DFT results

Formula	Space group	Case	Method	Remark	Result
CuNbO₃	R3̄, No. 148	-	WC	doubtful: it includes the strain energy of another functional's geometry	formation energy -1.9 eV per atom
SeOCl2	P21/m	at 2 GPa	MACE-MPA-0+D3(BJ) (machine-learned potential)	doubtful: it relaxed to a cell whose proportions differ from the given one's by over 8%	volume 22 Å³ per atom
Li₂HgSiS₂Se₂	Fmm2, No. 42	-	r²SCAN	-	density 4.326 g/cm³; mean distance to the nearest neighbour 2.303 Å; lattice constant a 7.901 Å; lattice constant b 8.062 Å; lattice constant c 11.20 Å; mean distance from the Li site to its 4 nearest neighbours 2.470 Å
Sn3Mg2SeTe4	R3m	-	r²SCAN	-	density of states within about 0.2 eV of the Fermi level 0.013 states/eV per atom
V₅Al₂C₃	R3̄m, No. 166	-	SevenNet-l3i5 (machine-learned potential)	-	shear modulus (Hill average) 64.63 GPa; Young's modulus (Hill average) 172.1 GPa; elastic constant C11 259.7 GPa; elastic constant C12 124.0 GPa; elastic constant C13 130.2 GPa; elastic constant C33 246.7 GPa
C₂INO	P1̄, No. 2	-	rev-vdW-DF2	-	mean electron effective mass 2.01 electron masses
CrTa₂CN₂	I4/mmm, No. 139	-	PBEsol	without LO-TO splitting	highest zone-center phonon frequency 865 cm⁻¹
Sr2ReRhO6	R-3	-	r²SCAN	-	density 7.471 g/cm³; mean distance to the nearest neighbour 2.078 Å; lattice constant a 5.657 Å; lattice constant c 13.48 Å; mean distance from the Re site to its 6 nearest neighbours 1.966 Å
NpAsS	P4/nmm, No. 129	+0.5% biaxial strain in the (001) plane	HSE06	doubtful: the k-mesh, or the interpolation on it, may be too coarse	net magnetic moment 1.2 μB per atom
PbLaBiZrO₆	R3, No. 146	-	PBEsol	-	volume 16 Å³ per atom
Nb4AlGa	Cmmm	-	PET-OMat-S (machine-learned potential)	-	shear modulus (Hill average) 62.68 GPa; Young's modulus (Hill average) 165.1 GPa; Poisson's ratio (Hill average) 0.317; longitudinal speed of sound in a polycrystal 5.626 km/s; transverse speed of sound in a polycrystal 2.912 km/s; elastic Debye temperature 373.6 K
LaCuF6	R-3m	-	PBEsol	-	lattice constant a 6.984 Å; lattice constant c 6.727 Å; density 5.548 g/cm³; mean distance to the nearest neighbour 1.973 Å
Ni₅GaP	P4/mmm, No. 123	-0.8% biaxial strain in the (100) plane	PBEsol+DMFT	-	computed band gap 0.0 eV
BaTeCl₆	C2, No. 5	-	PET-MAD-S 1.6 (machine-learned potential)	-	bulk modulus 16 GPa
LiICl2	P63/mmc	at 2 GPa	HSE06	-	change in volume -8.884 %
Cd₃Mg₃S₂Se₄	P3m1, No. 156	-1% uniaxial strain along [11-20]	HSE06	-	mean electron effective mass 0.19 electron masses
CuAl₈	I4/mmm, No. 139	-	HSE06	-	lowest optical phonon at the zone centre (negative if imaginary) 80.31 cm⁻¹
La₂Y₃ScS₉	P3m1, No. 156	-	LDA	-	computed band gap 1.3 eV
AgAl2S4	P-42m	+1.5% biaxial strain in the (001) plane	r²SCAN	-	density of states within about 0.2 eV of the Fermi level 0.671 states/eV per atom; energy relative to the unstrained cell 2.859 meV/atom; mean in-plane stress, positive in tension 1.253 GPa
Ti₆Ge₂Si	P6̄2m, No. 189	-	PBEsol	-	bulk modulus 144 GPa
MgYRh₂Si₂	P3̄m1, No. 164	-	MACE-MPA-0 (machine-learned potential)	-	shear modulus (Hill average) 60.50 GPa; Young's modulus (Hill average) 154.2 GPa; elastic constant C11 223.7 GPa; elastic constant C12 87.34 GPa; elastic constant C13 60.35 GPa; elastic constant C33 176.3 GPa
Cu2ZnSiSSe3	Cm	-	PBEsol+U	-	volume 20 Å³ per atom
As₈Te₃	R3̄m, No. 166	at 1 GPa	r2SCAN+D3(BJ)	-	volume 24 Å³ per atom
1T-PdSe2	P-3m1	-	BLYP	-	reflectance at 589 nm 75.14 %; refractive index at 589 nm 2.223; extinction coefficient at 589 nm 5.037; refractive index at 193 nm 1.576; extinction coefficient at 193 nm 0.983